Computed values

Within r²SCAN, M'-yttrium tantalate [#13] is found to have a mass density of 7.53 g/cc, an energy relative to the most stable decomposition products of -67 meV per atom and a cohesive energy of the solid of 7.47 eV/atom. As measured, YTaO4 (M' monoclinic, P2/c) has a density of 7.55 g/cm³ (lightly doped phosphor). CoCr(BO3)2 [R-3] (temperature: 300) was studied in Boltzmann equation in r2SCAN+U (remark: without scattering by spins), where its r2SCAN+U direction-averaged lattice thermal conductivity κL at 300 K equals 47.4 W/m-K, its lowest directional κL at 300 K (r2SCAN+U, phonon BTE) equals 42.71 W/m-K and its ratio of maximum to minimum directional lattice thermal conductivity at 300 K from the Boltzmann transport equation with r2SCAN+U equals 1.16. Within r2SCAN+rVV10, ordered InSe0.5S0.5 [#9] is found to have a mass density of 5.55 g/cc, an energy relative to the most stable decomposition products of 22 meV per atom and a cohesive energy of the solid of 3.41 eV/atom. Within r²SCAN, LaNb3S6 [P6322] (temperature: 900, carriers: holes, doping: 19) is found to have an AMSET p-type PF_best/PF_worst at 900 K and the optimal doping for the best axis of 7.7, a dimensionless figure of merit at 900 K, optimized over hole concentration, for an assumed phonon thermal conductivity of 0.98, a hole deformation potential Ξh of 2.1 eV and an AMSET input high-frequency relative permittivity of 11.3. ZrSnO3 [#160] was studied in r²SCAN, where its V/N equals 14.7 A^3/atom. Within r²SCAN, Ti2V3C5 [#166] is found to have a bulk elastic modulus of 298 GPa. Within HSE, AgZn2AlO4 [#121] is found to have a V/N of 12.2 A^3/atom. Sc3Pd2AuSiSb2 [Imm2] was studied in GGA-PBEsol, where its bulk elastic modulus equals 111 GPa. Within r²SCAN, PbThMo10Re2Se6S10 [#2] is found to have a formation energy per atom of -0.87 eV/atom. CaCuO2 [#123] was studied in Meep, on r2SCAN+U with the gap of HSE06, where its ER of the wire-grid polarizer (WGP) at 365 nm equals 11.6 dB and its transmittance of the wire-grid polariser at a wavelength of 365 nm equals 79 %. Within r2SCAN+U, copper tungstate [#2] is found to have a V/N of 14.0 A^3/atom. Within strained cells' levels (r2SCAN, without spin-orbit coupling), AgHgInSe3 [#20] (temperature: 600, bands: hse06, carriers: electrons, doping: 19) is found to have an electron deformation potential of 2.5 eV. Within r²SCAN, the (116) surface of TiRh2Pt5BeSi [I4mm] is found to have a surface formation energy of 2.08 J/m^2. Within r²SCAN, AlCr(BO3)2 [#12] (temperature: 300, grain: 20) (remark: without scattering by spins) is found to have a max. principal κL (300 K, BTE, r2SCAN) of 44.20 W/m-K, a κL (avg., isotopically pure, 300 K, r2SCAN-BTE) of 35.47 W/m-K, a κph,a (300 K, r2SCAN BTE) of 33.02 W/m-K, a phonon thermal conductivity along b at 300 K from r²SCAN Boltzmann transport calculations of 44.20 W/m-K and a c-axis lattice thermal conductivity at 300 K from the Boltzmann transport equation with r2SCAN of 27.76 W/m-K. The (10-10) surface of wurtzite ZnS [P63mc] was studied in r2SCAN+rVV10, where its ionization potential (IP) equals 6.24 eV. Measurements on ZnS (phase not stated) find an ionisation energy of 7.5 eV (photothreshold). RhAsSe [#198] was studied in r2SCAN+D4, where its mass density equals 8.11 g/cc and its energy relative to the most stable decomposition products equals 10 meV per atom. As measured, RhAsSe (pyrite-type derivative) has a density of 8.16 g/cm³ (298 K, X-ray density). YMg2Zr5CN7 [I4mm] was studied in r2SCAN, for the best-conducting or the mean polarisation, where its energy ħω_pl of the lowest plasma resonance (highest-conductivity or mean polarisation) equals 1.76 eV. Within r²SCAN, Rb2Al4SnTe8 [#5] is found to have a G of 12 GPa and a tensile modulus of 29 GPa. SrCaV2O6 [#31] was studied in r²SCAN, where its mass density equals 4.90 g/cc, its energy relative to the most stable decomposition products equals 18 meV per atom, its cohesive energy of the solid equals 6.04 eV/atom and its electronic DOS g(EF) equals 0.28 per eV per atom. ZnNi2O4 [#88] was studied in r2SCAN+U (remark: without scattering by spins), where its lattice thermal conductivity along the a axis at 300 K from the Boltzmann transport equation with r2SCAN+U equals 21.54 W/m-K, its lattice thermal conductivity along the b axis at 300 K (BTE, r2SCAN+U) equals 21.54 W/m-K, its lattice thermal conductivity along the c axis at 300 K (BTE, r2SCAN+U) equals 22.82 W/m-K, its phonon thermal conductivity κph in the direction where it is highest, from the Boltzmann equation with r2SCAN+U at 300 K equals 22.82 W/m-K and its κl,avg (300 K, isotopically pure, BTE, r²SCAN+U) equals 22.55 W/m-K. Within HSE, RuSeS [#198] is found to have a magnetization M of 0.00 μ_B/atom. FeCo7 [#187] was studied in r²SCAN, where its V/N equals 10.8 A^3/atom. Within r²SCAN, ScGa2Ge (112) [#123] is found to have a work function of 4.05 eV. LaMnAsO6 [#149] was studied in r²SCAN, where its G equals 67 GPa and its tensile modulus equals 177 GPa.